Simulation summary

clean NiSi(010) surface (indexed in Pnma with b as the shortest axis), C atom (bonded to 2 H, C and Zn, and to Ni of the surface) of intact adsorbed ZnEt2, areal coverage of 0.44 per square nanometer by r2SCAN ΔSCF on r2SCAN+rVV10 geometries (remark: not checked against measurements; the thin slab distorts; the surface is metastable, as it has a lower form; at best metastable, as a reacted form is lower) -> core-level C 1s binding-energy shift (relative to C bonded to 2 H, C and Zn in gaseous ZnEt2, after adding the adsorbate-free surface's work function) -1.25 eV, initial-state part of the C 1s shift (relative to C bonded to 2 H, C and Zn in gaseous ZnEt2, after adding the adsorbate-free surface's work function) 1.43 eV, final-state (screening) part of the C 1s shift (relative to C bonded to 2 H, C and Zn in gaseous ZnEt2, after adding the adsorbate-free surface's work function) -2.68 eV